1. PbZnS2 (Pmn21): AK13 mean electron mass 0.47 electron masses
2. BaYAgS3 (Cmcm): PBEsol mean electron mass 0.71 electron masses
3. InB4NP4 (R3m): SG4 (remark: doubtful: the gap is so narrow that the bands may be inverted) mean electron mass 0.37 electron masses
4. Na2HfWO6 (R-3): HISS+SOC mean electron mass 0.56 electron masses
5. InGaBP3 (Cm): r2SCAN+rVV10 (remark: doubtful) mean electron mass 0.36 electron masses
6. TlIn4I5 (Immm): LDA (remark: doubtful) mean electron mass 0.23 electron masses
7. KTl2TaO4 (Cm): AK13 mean electron mass 1.08 electron masses
8. SrCd4Se2S3 (Immm): r2SCAN mean electron mass 0.36 electron masses
9. Be2CdZnO4 (P3m1): r2SCAN+D3(BJ)-ATM mean electron mass 0.40 electron masses
10. Cu2HfS3 (C2/m): PBEsol mean electron mass 0.78 electron masses
11. NaAuAl2Se4 (I-4): r2SCAN mean electron mass 0.17 electron masses
12. Cu6AsN (Fm-3m): SOGGA11 mean electron mass 0.24 electron masses
13. Rb2PbCd2Te4 (C2/m): HLE17 (remark: doubtful) mean electron mass 0.47 electron masses
14. BeCd4S5 (I-4m2): r2SCAN+rVV10 mean electron mass 0.19 electron masses
15. Sr2GaBiO6 (C2/m): r2SCAN+D3(BJ) mean electron mass 0.45 electron masses
16. Cu2InBSe4 (I-4): WC mean electron mass 0.07 electron masses
17. HfV2WO10 (P4): r2SCAN+rVV10 (remark: doubtful) mean electron mass 1.35 electron masses
18. GaAl2NP2 (Cm): revTPSS mean electron mass 0.35 electron masses
19. Zn4Se3Te (Cm): PBEsol mean electron mass 0.09 electron masses
20. NaGeP (P3m1): LDA (VWN) mean electron mass 0.24 electron masses
21. Y2GeS (I-42d): r2SCAN mean electron mass 2.11 electron masses
22. InRhF6 (R-3): PBEsol mean electron mass 2.29 electron masses
23. BeCdZn2Te4 (P-4m2): r2SCAN mean electron mass 0.14 electron masses
24. NaIH6 (R-3m): HSE06 (remark: doubtful) mean electron mass 0.30 electron masses